Calculated properties

Within PBEsol, Pb₃TiO₆ [P4bm, #100] is found to have a formation energy per atom of -1.6 eV atom⁻¹.
Within r²SCAN+rVV10, NaGaOSe [Pmc2₁, #26] is found to have a magnetic moment of 0.0 μB per atom.
Within PBEsol, Na₂MgP [P4/nmm, #129] is found to have a formation energy per atom of -0.4 eV atom⁻¹.
Sr2C6P [P-6m2] was studied in r²SCAN+rVV10, where its formation energy per atom equals -0.4 eV atom⁻¹.
Within r²SCAN+rVV10, Ba₂Mn₂Sb₂O [P6₃/mmc, #194] is found to have a magnetic moment of 0.0 μB per atom.
Within r²SCAN, Li6BeO4 [C2/c] is found to have a mass density of 2.21 g/cm3 and a cohesive energy of the solid of 4.36 eV atom⁻¹.
Within HSE06, YNbO4 [P2/c] is found to have a formation energy per atom of -3.3 eV atom⁻¹.
Pb₅I₂F₈ [R3m, #160] was studied in r²SCAN+rVV10, where its formation energy per atom equals -2.2 eV atom⁻¹.